rVV10 run on C14H14N4S4 (P-1) finished: lowest optical-branch frequency at the BZ center (negative for an imaginary mode) = 56.74 cm^-1